When orthorhombic Tl2AuTaS4 (Fddd) is calculated with r2SCAN+rVV10, the average volume per atom is 26.3 Å³ per atom. We ran r2SCAN meta-GGA on LaNiZn (C2/m) and found that its EFG Vzz (La) is 5.98 ×10²¹ V/m², its asymmetry parameter of the electric field gradient at La is 0.85, its magnitude of the La quadrupole coupling constant is 29.8 MHz, its highest NQR transition frequency for La is 5.89 MHz, its EFG Vzz (Ni) is 6.16 ×10²¹ V/m² and its asymmetry parameter of the electric field gradient at Ni is 0.51. We ran r2SCAN meta-GGA on monoclinic Lu4Al2O9 and found that its calculated bandgap is 4.66 eV. We ran r2SCAN meta-GGA on tetragonal ScNi9Zn2 (P4/mmm) and found that its bandwidth of hyperbolic dispersion is 0.00 eV and its average interband contribution to Im(ε) in the 800–2500 nm range is 52.